Ag2Au2As3PO8 (Pm, no. 6)
functional: rev-vdW-DF2
energy relative to the composition-weighted average of AgAuP2O4 and AgAuAs2O4 in their Pm forms: 5.580 meV/atom

Ag2Au2AsP3O8 (Pm, no. 6)
functional: rev-vdW-DF2
energy relative to the composition-weighted average of AgAuP2O4 and AgAuAs2O4 in their Pm forms: 15.56 meV/atom